- PdGeSb (space group Pbca), (001) surface: RPBE DFT-RPBE CO adsorption energy -0.56 eV, DFT-RPBE COOH adsorption energy -0.10 eV, CO adsorption energy minus COOH adsorption energy using the RPBE functional -0.46 eV
- YZr₂N₃ (space group I4/mmm): RPBE DFT-RPBE CO adsorption energy -0.721 eV